First-principles data

## Bi2MoO6(110)/Bi2TeO6(110) interface
r2SCAN+rVV10 with HSE06 band edges results
VBO (film relative to the substrate): 0.0998 eV
CBO (film relative to the substrate): 0.179 eV